Computed values

SrCrC2 [P63/mmc] / PBEsol / mass density 5.37 g/cm3 / decomposition energy (negative if stable) 273 meV per atom / density of states at the Fermi level 0.32 per eV per atom
Pt2Se [P42/nnm], no spin / r²SCAN+rVV10 / volume 19 Å³/atom
Cu3SF [#2] / r²SCAN+rVV10 / formation energy from the elements -0.6 eV atom⁻¹
Nb3V2Mn7 [P4/mmm], (001) surface / r2SCAN / surface energy per unit area 2.2 J/m2
Y7B3 [#11] / r2SCAN (remark: the magnetic order is undecided) / maximum on-site magnetic moment 0.45 μB / saturation magnetic polarisation Js 0.11 T / magnitude of the spin polarisation of the Fermi-level density of states 4 % / energy of the lowest non-ferromagnetic order relative to the ferromagnetic state 1 meV per magnetic atom
Cs3(TeO3)I [P3] / r2SCAN / formation energy from the elements -1.6 eV atom⁻¹
BaNi2HfO6 [#8] / r²SCAN+U / mass density 7.17 g/cm3 / decomposition energy (negative if stable) 58 meV per atom
InAlO [Pm] / r2SCAN / formation energy from the elements -1.8 eV atom⁻¹
Cs15Au16 [Pmm2] / r2SCAN / formation energy from the elements -0.3 eV atom⁻¹
Hf3Se [#63], (112) slab / r2SCAN / surface energy per unit area 1.6 J/m2
BaHg3Sc2Ru2O12 [#201] / r²SCAN+rVV10 / volume 12 Å³/atom
FeReF7 [#15] / r²SCAN+U+rVV10 / mass density 4.64 g/cm3 / decomposition energy (negative if stable) 49 meV per atom
As6F6 [#166] / r²SCAN+rVV10 / magnetic moment per atom 0.0 Bohr magnetons per atom
K3Ba3Fe8Co4As12 [#65], (001) slab / r2SCAN / surface energy per unit area 0.3 J/m2
GeW2O6 [P21/c] / r2SCAN / mass density 6.87 g/cm3 / decomposition energy (negative if stable) 89 meV per atom / E_coh per atom 6.08 eV atom⁻¹ / density of states at the Fermi level 0.17 per eV per atom
NiAuNO5 [#2] / r²SCAN+rVV10 (remark: the magnetic order is undecided) / maximum on-site magnetic moment 1.66 μB / saturation magnetic polarisation Js 0.15 T / magnitude of the spin polarisation of the Fermi-level density of states 62 % / energy of the lowest non-ferromagnetic order relative to the ferromagnetic state 2 meV per magnetic atom
Sc2Ge2Te5 [#164] / r²SCAN+rVV10 / formation energy from the elements -0.8 eV atom⁻¹
Ca2NbMoO6 [#14], (010) slab / r2SCAN / surface energy per unit area 1.5 J/m2
Li4IrO4 [#87] / r2SCAN / formation energy from the elements -1.7 eV atom⁻¹
TiV2C3 [#12] / r2SCAN / bulk modulus B0 302 GPa
HfTiCr2Ge2 [#189], (10-11) slab / r2SCAN / surface energy per unit area 1.9 J/m2
Mg2HgCdTe4 [I-4], light: lamp, lifetime: 1, gap: HSE06, bands: semilocal / AMSET (on r²SCAN's bands) / μn in the cell 185.9 cm²/Vs / hole mobility (μh) of the cell's absorber 21.9 cm²/Vs
ScTiO3 [#148], (0001) slab / r2SCAN / surface energy per unit area 1.2 J/m2
C42H22O2N6S8 [#2], gap: HSE06, wavelength: 589, thickness: 500 / r²SCAN with independent particles and HSE06's gap, at long wavelengths / static refractive index in the independent-particle approximation 2.26 / IPA birefringence Δn(0) in the static limit 1.223
Co [#229] / r2SCAN / mass density 8.92 g/cm3 / decomposition energy (negative if stable) -6 meV per atom / E_coh per atom 4.73 eV atom⁻¹ / density of states at the Fermi level 0.93 per eV per atom; vs measured: Co (P63/mmc): cohesive energy 425 kJ/mol, or 4.4 eV per atom (heat of atomisation); Co (α): density 8832 kg/m³
BaAlRhO4 [#129] / r2SCAN / volume 12 Å³/atom
Ti6IrCu [#139] / r2SCAN / volume 16 Å³/atom
Pt12(BF4)(PO4)(SO4)10 [#3] / r2SCAN / modulus of rigidity (G) 17 GPa / modulus of elasticity in tension 44 GPa
ThMn2Al2 [#139] / r2SCAN / mass density 6.61 g/cm3 / decomposition energy (negative if stable) 44 meV per atom / E_coh per atom 4.21 eV atom⁻¹ / density of states at the Fermi level 0.45 per eV per atom
Mo2Se5 [C2/m] / r²SCAN+rVV10 / formation energy from the elements -0.6 eV atom⁻¹
orthorhombic MgSiO3 perovskite / a fit to the RPA's screening (on r²SCAN's bands) / inverse screening length μ 1.54 Å⁻¹
Mn2Pd [#63] / r2SCAN / mass density 8.03 g/cm3 / decomposition energy (negative if stable) 126 meV per atom / E_coh per atom 3.76 eV atom⁻¹ / density of states at the Fermi level 0.43 per eV per atom